formula, space group, case, theory, remark, surface energy γ [J m⁻²], measured
fluorite-type strontium chloride(111) surface, -, 4.0 Å film, DFT-PBEsol, -, 0.2, -
Si2CGe(11-20) surface, P3m1, 5.1 Å film, DFT-PBE, doubtful: it includes the strain energy of another functional's geometry, 0.6, -
ferrous chloride (FeCl2), P4_2/mnm, "(100) surface plane, 11.9 Å film", MACE-MPA-0 (machine-learned potential), not the ground state, -0.1, -
monoclinic HfO2, P21/c, "(010) surface, 10.4 Å film", DFT-r2SCAN, doubtful: it includes the strain energy of another functional's geometry, 2.8, -
2H-zinc sulfide(10-10) surface, -, 6.6 Å film, WC, doubtful: it includes the strain energy of another functional's geometry, 0.5, -
InGaN2(11-20) surface, P3m1, 5.0 Å film, MACE-MPA-0 (machine-learned potential), -, 1.3, -
Li2SnN2(10-11) surface, P-3m1, 5.1 Å film, PET-OMAD-S (machine-learned potential), -, 0.8, -
ScInF6(10-10) surface, R-3, 4.9 Å film, PET-OMAD-S (machine-learned potential), "doubtful: the cells may differ in a second way, such as a distortion that only some of them made, so their differences needn't come from the stated change", 0.5, -
B20 manganese monosilicide(001) surface, P2_13, 4.5 Å film, DFT (LDA), doubtful: it includes the strain energy of another functional's geometry, 2.8, -
CoPtGeSi(010) surface, Pmc2_1, 6.0 Å film, DFT-PBE, doubtful: it includes the strain energy of another functional's geometry, 1.7, -
RuCuAl4(100) surface, I422, 8.9 Å film, DFT-PBEsol, -, 1.8, -
monoclinic silver carbonate(001) surface, -, 9.8 Å film, SevenNet-l3i5+D3(BJ) (machine-learned potential), -, 0.5, -
HfZrTiN3(010) surface, Imm2, 8.9 Å film, PET-MAD-S 1.6 (machine-learned potential), -, 1.4, -
AlB2N2P(100) surface, Imm2, 6.7 Å film, DFT-PBEsol, -, 0.9, -
potassium phosphide (K3P), P6_3/mmc, "(0001) surface plane, 15.2 Å film", PET-OMat-S (machine-learned potential), -, 0.2, -
TiAl, Pmmm, "(110) surface, 7.1 Å film", DFT-PBEsol, -, 1.6, -
silver selenide (Ag2Se), Cmcm, "(010) surface plane, 3.9 Å film", DFT-PBE, doubtful: it includes the strain energy of another functional's geometry, 0.1, -
Mn2NiAg, P4/mmm, "(110) surface, 8.1 Å film", DFT-PBE, -, 1.3, -
TiPdSi2, P21/m, "(010) surface, 5.3 Å film", DFT-PBEsol, -, 1.6, -
tin antimonide (SnSb), P4/mmm, "(100) surface plane, 9.3 Å film", PET-MAD-S 1.6 (machine-learned potential), -, 0.4, -
InGaAlN3(010) surface, Cm, 8.1 Å film, DFT-PBEsol, -, 1.8, -
In2Ga2AlSb5(11-20) surface, R3m, 9.0 Å film, DFT-PBE, -, 0.4, -
TiPtSi2(010) surface, Pmn2_1, 16.4 Å film, DFT-r2SCAN, doubtful: it includes the strain energy of another functional's geometry, 1.7, -
aluminum (Al), -, "(311) surface plane, 3.6 Å film", DFT (LDA), doubtful: it includes the strain energy of another functional's geometry, 1.3, "Al (fcc, Fm-3m): mean surface energy 1.14 J/m²"
indium antimonide (InSb), -, "(110) surface plane, 14.1 Å film", DFT-PBE, -, 0.4, -
BaSiN2, Cmce, "(001) surface, 11.5 Å film", PET-MAD-S 1.6 (machine-learned potential), -, 1.5, -
WMoSi4(100) surface, C2/m, 3.9 Å film, DFT-PBEsol, doubtful: it includes the strain energy of another functional's geometry, 2.7, -
PbGe2C(11-20) surface, P-6m2, 3.9 Å film, PET-MAD-S 1.6 (machine-learned potential), -, 1.0, -
PbCaO2(100) surface, Pmma, 4.9 Å film, RPBE+D3, doubtful: it includes the strain energy of another functional's geometry, 0.4, -
W3Mo(010) surface, Immm, 4.5 Å film, PET-MAD-S 1.6 (machine-learned potential), -, 3.3, -
A-type lutetium oxide(0001) surface, P-3m1, 17.3 Å film, DFT-PBEsol, doubtful: it includes the strain energy of another functional's geometry, 0.9, -
MnP-type nickel germanide(010) surface, -, 3.4 Å film, DFT (LDA), -, 1.6, -